Calculated properties

| crystal | system | theory | remark | quadrupole coupling C_Q of ¹⁷O [MHz] | field-gradient asymmetry η |
|---|---|---|---|---|---|
| low-density non-crystalline InGaZnO4 (mass density 4.75 g/cm³) | O atom (bonded to 1 In, 1 Ga and 1 Zn at 1.85 to 2.11 Å), defect-free quenched configuration #4 | r2SCAN | such values missed their lab check; a learned potential made the glass | 3.06 | 0.47 |